DFT results

MoP (P$\bar{6}$m2, hexagonal), hydrogen trapped by the molybdenum vacancy, H next to 2 Mo | DFT-r2SCAN | shortest hydrogen-molybdenum distance: 1.87 Å | off-centre distance of hydrogen from the closest ideal molybdenum site (vacated): 1.80 Å
the reaction Al(acac)(CH3)* → Al(CH3)* + acac* on Ru(10-15), acac: acetylacetonate | r²SCAN+rVV10//rev-vdW-DF2 (remark: the same calculation in rev-vdW-DF2 missed its lab check; the saddle is mainly another motion than the bond's breaking) | activation energy from the adsorbed reactant: 1.12 eV
molybdenum (110) surface with adsorbed C$_2$H$_5$, 1.12 nm² cell | RPBE//rev-vdW-DF2 | adsorbate formation energy averaged over the layer, 6.2 nm⁻², with chemical potentials set by CH$_4$(g) and H$_2$(g): 1.79 eV | adsorbate formation energy averaged over the layer, 8.0 nm⁻², with chemical potentials set by CH$_4$(g) and H$_2$(g): 2.18 eV | adsorbate formation energy averaged over the layer, 8.9 nm⁻², with chemical potentials set by CH$_4$(g) and H$_2$(g): 2.44 eV
ZrCo$_6$Ge$_6$ (P6/mmm, hexagonal), r2SCAN structure | r²SCAN + Boltzmann transport with a constant mean free path (remark: not checked against measurements) | transverse orbital magnetoresistance ratio averaged over three axes for field times mean free path of 100 T nm: 1.8 % | transverse orbital magnetoresistance ratio averaged over three axes for field times mean free path of 1000 T nm: 42 % | orbital Δρ$_∥$/ρ$_0$ averaged over three axes at Bℓ = 100 T·nm: 0.61 % | orbital Δρ$_∥$/ρ$_0$ averaged over three axes at Bℓ = 1000 T·nm: 14 %
clean Cu(111) surface, O atom (bonded to S, and to Cu of the surface) of intact adsorbed SO2, coverage 1.14 per nm² | PBEsol ΔSCF on r²SCAN+rVV10 geometries | O 1s BE (vs. E$_F$, one-point calibration to experiment): 530.37 eV
H$_2$P$_2$O$_7$²⁻ in water, singlet, protonated at phosphoryl O ×2; ligand, in any protonation state: pyrophosphate | ωB97M-V/SMD//B3LYP-D4 with no outer waters | HOMO level: -9.952 eV | E$_{LUMO}$ (possibly a diffuse state): 0.912 eV | implicit solvation energy: -898.4 kJ/mol | μ (center-of-mass origin): 10.64 D
gaseous RuI2(CO)4⁻, doublet, in loosely held pieces, anion of: tetracarbonyldiiodoruthenium | ωB97X-D3(BJ) | vibrational zero-point energy: 0.864 eV
gaseous trihydrido(trimethylamine)aluminium (AlH3(NMe3)), C atom (bonded to 3 H and N; one of 3 alike), isolated molecule | RPBE ΔSCF on r²SCAN+rVV10 geometries (remark: its lab check passed, but lacked some of these elements) | vacuum-referenced C 1s core-level binding energy calibrated against one experimental peak: 292.06 eV | carbon 1s core-electron binding energy shift (ΔCEBE) from C bonded to 4 H in gaseous CH$_4$: 1.22 eV
a free-standing (100) film of 8 cation layers cut from anatase (I41/amd) TiO2, 2×1 cell, with 7 H2O taken up on each face per 72 Å² cell | r²SCAN+rVV10 (remark: not checked against measurements; some molecules are loosely bound and turn easily; sensitive to the arrangement of H; the k-mesh can miss a band edge) | electron affinity from the bulk CBM, averaged over both surfaces: 4.08 eV
ZnInGaO$_4$ (R3m, rhombohedral), point defect B$_{i}$ | r²SCAN with HSE06 band edges (remark: a lower state may be missing; a further charge may be stable) | highest thermodynamically stable charge state: 3 e | lowest charge state that is stable: 2 e
one Cu adatom on free-standing monolayer 1T-PtSe$_2$ with one Pt vacancy | RPBE on r²SCAN+rVV10 geometries (remark: not checked against measurements; may not be converged; a trap on the path costs more to leave; from below, a trap on the path costs more to leave; leaving the opening costs more) | penetration barrier from below, relative to the landing site: 0.90 eV
the gas-phase dissociative ionization e⁻ + AlCl(NHMe) → AlCl⁺ + NHMe + 2 e⁻ | CCSD(T)//ωB97X-D3(BJ) (remark: not checked against measurements) | thermodynamic threshold (T = 0 K): 11.43 eV
gas-phase dissociative ionization e⁻ + InMe2Ph → InMe2 + Ph⁺ + 2 e⁻ | ωB97M-V//ωB97X-D3(BJ) (remark: not checked against measurements) | thermodynamic threshold (T = 0 K): 11.30 eV
3C-silicon carbide, substitutional Mn on the C site, Q = +1 e, N_unpaired = 2, Mn shifted off the lattice site (quasi-interstitial with adjacent vacancy), free-carrier scattering omitted | PBEsol (partly with r²SCAN force constants) + T-matrix and Boltzmann transport (remark: the same calculation in r2SCAN missed its lab check on dopants that give free carriers; the defect's scattering is probably a little low; leaves out scattering by the defect's spin or reorientation; may not be converged in the phonon mesh; from a small supercell, whose images affect the defect strongly) | critical defect concentration for a 10% drop in κ$_L$ at 300 K: 2e+18 per cm³ | critical defect concentration for a 50% drop in κ$_L$ at 300 K: 3.4e+19 per cm³
the gas-phase dissociative ionization e⁻ + Si(SiH3)3 → Si(SiH3)2⁺ + SiH3 + 2 e⁻ | CCSD(T)//ωB97X-D3(BJ) (remark: not checked against measurements) | thermodynamic threshold (T = 0 K): 10.53 eV
TiCpCl2 adsorbed on Si-terminated C49-TiSi2(021) (axes a < c < b) | rev-vdW-DF2 (remark: the surface itself rearranges) | shortest Ti-Si distance (adsorbate Ti, surface Si): 2.51 Å | nearest-neighbor distance from adsorbate Ti to surface Ti: 3.21 Å | shortest Cl-Ti distance (adsorbate Cl, surface Ti): 2.54 Å | maximum Ti-C bond length within the adsorbate: 2.36 Å | intramolecular C–C bond length of the adsorbed species: 1.42 Å | d(Ti–Cl) in the adsorbate: 2.50 Å